First-principles data

tetradymite (Bi2Te2S) (R-3m), sheet, 1 layer
functional: r²SCAN+D3(BJ)
avg. NN distance rNN: 3.016 Å
thickness d from the bottommost to the topmost atom: 7.046 Å
unit cell dimension a: 4.244 Å

SnTiTeSSe2, atomically thin sheet
functional: PBE
avg. NN distance rNN: 2.572 Å
thickness d from the bottommost to the topmost atom: 3.671 Å
unit cell dimension a: 7.474 Å
cell length b: 7.618 Å
average distance from S to its 2 nearest neighbors: 2.447 Å
average distance from Te to its 2 nearest neighbors: 2.872 Å

AlInN2(010) surface (Pmn21, no. 31), 17.7 Å thick layer
functional: PBE
avg. NN distance rNN: 1.962 Å
film thickness measured between the outermost atomic centers: 16.53 Å
shortest interatomic contact: 1.878 Å

HfZrC2 (P4/nmm), (100) surface, 8.2 Å film
functional: PBEsol
avg. NN distance rNN: 2.241 Å
film thickness measured between the outermost atomic centers: 6.471 Å
shortest interatomic contact: 2.177 Å

C54 TiGe2(010) surface (Fddd, no. 70), 10.7 Å thick layer
functional: PBEsol
avg. NN distance rNN: 2.596 Å
film thickness measured between the outermost atomic centers: 9.745 Å
shortest interatomic contact: 2.552 Å

V3Ta2CN4(110) surface (I4/mmm, no. 139), 6.3 Å thick layer
functional: PBEsol
avg. NN distance rNN: 2.008 Å
film thickness measured between the outermost atomic centers: 4.581 Å
shortest interatomic contact: 1.907 Å

TaGa3 (I4/mmm), (100) surface, 3.8 Å film
functional: PBEsol
avg. NN distance rNN: 2.602 Å
film thickness measured between the outermost atomic centers: 2.513 Å
shortest interatomic contact: 2.574 Å

ZrZnO3(11-20) surface (R3c, no. 161), 10.6 Å thick layer
functional: PBEsol
avg. NN distance rNN: 1.969 Å
film thickness measured between the outermost atomic centers: 10.06 Å
shortest interatomic contact: 1.833 Å

SnCdSeTe(11-20) surface (R3m, no. 160), 6.4 Å thick layer
functional: PBEsol
avg. NN distance rNN: 2.716 Å
film thickness measured between the outermost atomic centers: 5.324 Å
shortest interatomic contact: 2.626 Å

CuO(101) surface (P42/mmc, no. 131), 10.2 Å thick layer
functional: PBE
avg. NN distance rNN: 1.899 Å
film thickness measured between the outermost atomic centers: 8.768 Å
shortest interatomic contact: 1.846 Å

Pd2AuSn2 (P3m1), (11-20) surface, 4.4 Å film
functional: PBEsol
avg. NN distance rNN: 2.719 Å
film thickness measured between the outermost atomic centers: 2.553 Å
shortest interatomic contact: 2.694 Å

CdMn2Si(110) surface (P4/mmm, no. 123), 5.8 Å thick layer
functional: PBEsol
avg. NN distance rNN: 2.506 Å
film thickness measured between the outermost atomic centers: 4.211 Å
shortest interatomic contact: 2.361 Å

CuSnO2 (P4mm, no. 99), atomically thin sheet, thickness of 4 layers
functional: PBE+D3(BJ)
avg. NN distance rNN: 2.025 Å
thickness d from the bottommost to the topmost atom: 14.48 Å
average spacing between adjacent layers: 4.312 Å

AgCo(11-20) surface (P-6m2, no. 187), 7.9 Å thick layer
functional: LDA
avg. NN distance rNN: 2.399 Å
film thickness measured between the outermost atomic centers: 6.997 Å
shortest interatomic contact: 2.194 Å

antimonselite (Sb2Se3), atomically thin sheet, 1-layer slab
functional: rev-vdW-DF2
avg. NN distance rNN: 2.728 Å
thickness d from the bottommost to the topmost atom: 6.293 Å
unit cell dimension a: 4.013 Å
cell length b: 9.793 Å

Cd2SnF6(100) surface (I4/mmm, no. 139), 4.0 Å thick layer
functional: PBE
avg. NN distance rNN: 2.217 Å
film thickness measured between the outermost atomic centers: 3.472 Å
shortest interatomic contact: 2.199 Å

SnGeS2Se2 (Pm, no. 6), atomically thin sheet, 1-layer slab
functional: r²SCAN+D3(BJ)
avg. NN distance rNN: 2.509 Å
thickness d from the bottommost to the topmost atom: 2.991 Å
unit cell dimension a: 3.622 Å
cell length b: 6.284 Å

tetragonal BiOI (P4/nmm), sheet, 1 layer
functional: rev-vdW-DF2
avg. NN distance rNN: 2.698 Å
thickness d from the bottommost to the topmost atom: 6.189 Å
unit cell dimension a: 4.005 Å

ZrPtSi2 (Pmn21), (100) surface, 4.1 Å film
functional: PBEsol
avg. NN distance rNN: 2.500 Å
film thickness measured between the outermost atomic centers: 2.295 Å
shortest interatomic contact: 2.414 Å

chalcopyrite AlCuS2(110) surface (I-42d, no. 122), 3.8 Å thick layer
functional: PBE
avg. NN distance rNN: 2.226 Å
film thickness measured between the outermost atomic centers: 2.703 Å
shortest interatomic contact: 2.219 Å

AlN (P-6m2, no. 187), atomically thin sheet, thickness of 2 layers
functional: rVV10
avg. NN distance rNN: 1.811 Å
thickness d from the bottommost to the topmost atom: 3.040 Å
average spacing between adjacent layers: 3.023 Å

AlYGe(010) surface (Cmcm, no. 63), 15.5 Å thick layer
functional: PBEsol
avg. NN distance rNN: 2.795 Å
film thickness measured between the outermost atomic centers: 13.80 Å
shortest interatomic contact: 2.717 Å

wurtzite ZnO (P63mc), (10-10) surface, 8.4 Å film
functional: PBEsol
avg. NN distance rNN: 1.904 Å
film thickness measured between the outermost atomic centers: 6.580 Å
shortest interatomic contact: 1.848 Å

PbSnSe2 (R-3m), (11-20) surface, 4.3 Å film
functional: r2SCAN
avg. NN distance rNN: 2.765 Å
film thickness measured between the outermost atomic centers: 2.123 Å
shortest interatomic contact: 2.737 Å